nitrogen vacancy near the HfO2/GaN(0001) interface, 0.9 Å inside GaN from its N-polar (000-1) interface with HfO2 (interface 2), bonded to 3 Ga and 1 Hf
functional: HSE06
remark: one site in one model; the defect moves or rebonds away from this site
net spin moment (charge state +3): 0.00 μB
shortest distance across the vacancy, Ga-Hf (charge state +3): 3.15 Å

interstitial O near the interface of amorphous HfO2 on amorphous SiO2, 5.3 Å into the amorphous HfO2 from interface 1, bonded to 2 O at charge +2, bonded to 3 Hf at charge -2
functional: HSE06
remark: one site in one model; the defect moves or rebonds away from this site
net spin moment (charge state -2): 0.00 μB
length of the O atom's shortest bond, to Hf (charge state -2): 1.974 Å
intrinsic atomic orbital (IAO) charge of the O atom (charge state -2): -0.77 e

isolated N atom on free-standing 1L h-BN with a hexagonal six-atom pore whose 6 rim atoms are each bonded to one H, at the TS for diffusion through the layer
functional: r2SCAN+rVV10
remark: changing places with one of the sheet's atoms may be far easier
net spin moment: 3 μB

nitrogen on the oxygen site near the interface of a-Al2O3 on a-InGa3Zn2O8, d = 0.2 Å from interface 1 into a-InGa3Zn2O8, first shell 1 Al / 1 Ga / 1 Zn
functional: HSE06
remark: one site in one model
net spin moment (charge state +3): 2 μB
length of the N atom's shortest bond, to O (charge state +3): 1.233 Å
intrinsic atomic orbital (IAO) charge of the N atom (charge state +3): -0.25 e
largest Hirshfeld spin of one atom, on N (charge state +3): 1.05 μB